Computed values

Within r²SCAN, a Ga atom (bonded to 4 O; to 5 O without the defect; 2.22 Å from the defect) at an O vacancy holding two H (charge +2; as one H on metal and a hydroxyl; the missing O was bonded to 3 Ga; nearest metals Ga at 1.8 Å, Ga at 1.9 Å, Ga at 2.2 Å, Ga at 3.4 Å and Ga at 3.7 Å) in a-Ga-Zn-O (cation ratio Ga:Zn = 5:1) (remark: not checked against measurements; a learned potential made the glass; without the cell's charged background, about 0.2 eV higher per unit of positive charge; with the core hole its sign may differ) is found to have an initial-state Ga 1s core-level shift (CLS) from the mean Ga binding energy in the defect-free film of 0.74 eV and an initial-state ΔBE(Ga 1s) vs. the same atom without the defect of 0.22 eV.
gaseous SiCl2(PMe3)⁺ (doublet, cation of: dichloro(trimethylphosphine)silicon) was studied in ωB97X-D3(BJ), where its Hirshfeld charge q(Si) equals 0.31 e, its q_Hirshfeld per Cl atom equals -0.03 e, its Hirshfeld charge on the trimethylphosphine ligand equals 0.74 e, its integrated spin density on the Si atom (Hirshfeld partitioning) equals 0.66, its unpaired spin population on each chlorine from Hirshfeld analysis equals 0.11 and its Hirshfeld spin population of coordinated trimethylphosphine equals 0.13.
The reaction O-H* + Ru(cymene)(chd) → O-Ru(chd)(cymene·H)* (Ru(cymene)(chd) = (1,3-cyclohexadiene)(p-cymene)ruthenium) at a full inhibitor layer of acetic acid (bound by AcOH + OH* → C2H3O2* + H2O; 0.7 per nm²) on SiOCH model surface of methylated a-SiO2 (2.8 Si-CH3/nm², 1.4 OH/nm²) (A = 1.45 nm², P = 10 Pa) was studied in transition-state theory on HSE06-D3(BJ)//r2SCAN+rVV10 (remark: not checked against measurements; an unconfirmed saddle; one patch of a glass that a learned potential made; the product can fall back, so it assumes a further step that takes 1 s; the slab may have a lower form; with estimated vibrations), where its log10 of the site-normalised net rate (s⁻¹) at 150 °C, parallel reactions not considered equals -26.4, its log10 of the site-normalised net rate (s⁻¹) at 250 °C, parallel reactions not considered equals -24.5 and its log10 of the site-normalised net rate (s⁻¹) at 350 °C, parallel reactions not considered equals -23.2.
Within PBEsol, layered hexagonal (held flat) Al0.75Sc0.25N with Ga on 8.33% of the cation sites (clamped to the wurtzite phase's (0001) plane at 0% biaxial strain, one quasi-random Al32Sc12Ga4N48 cell) (remark: the same calculation in HSE06 missed its lab check) is found to have a calculated Eg (counting any defect levels) of 1.70 eV.